Calculated properties

compound  case  method  remark  O K-edge XAS onset shift vs. the same atom in the defect-free structure [eV]  centre-of-gravity shift of the O K-edge absorption spectrum with respect to the same atom in the defect-free cell [eV]
amorphous 2:1:3 indium-gallium-zinc oxide  O atom (neighbours Zn at 2.08 Å (which has 4 O), In at 2.11 Å (4 O), In at 2.11 Å (5 O), In at 2.35 Å (6 O); 1.98 Å from the defect) at an O vacancy (charge +2; the missing O was bonded to 2 In and 2 Zn; nearest metals Zn at 2.1 Å, In at 2.3 Å, In at 2.3 Å, Zn at 2.4 Å and Zn at 3.5 Å)  LAK with a full core hole on r²SCAN geometries  such values missed their lab check; a learned potential made the glass  -0.38  -0.04